Simulation summary

orthorhombic Ir3TiLa2Si4 [C222], indium replacing silicon (site 2 of 3), 1 in 12 by DFT-r2SCAN → substitution energy 1.53 eV
monoclinic Cu2MgSiSe3Te [Cm] by DFT-PBEsol → theoretical Eg 0.69 eV
monoclinic AgLaSrSe3 [P21/m], (100) facet, 7.6 Å film by WC → conduction band minimum below the vacuum level 3.27 eV
Ba2Pt6AlP [R-3m], neutral Ba interstitial, 30-atom cell, from the pure elements by SOGGA (remark: doubtful: it includes the strain energy of another functional's geometry) → formation energy 1.61 eV